First-principles data

Crystal, System, Method, Result
[Ba(C₅H₇O₂)(H₂O)₇]⁺ in aqueous solution, "distorted tricapped trigonal prismatic, singlet, ligand bound by 2 carbonyl O; ligand, in any protonation state: acetylacetonate", ωB97M-V/SMD//B3LYP-D4 with no outer waters, IAO-derived charge on the barium atom 1.82 e; intrinsic atomic orbital charge on the acetylacetonate ligand -0.82 e; average H2O ligand charge (IAO) 0.00 e; highest IAO charge on any H atom 0.422 e
aqueous [Ba(H2O)9]²⁺, "capped square antiprismatic, singlet", ωB97M-V/SMD//B3LYP-D4 with no outer waters, IAO-derived charge on the barium atom 1.83 e; average H2O ligand charge (IAO) 0.02 e; highest IAO charge on any H atom 0.423 e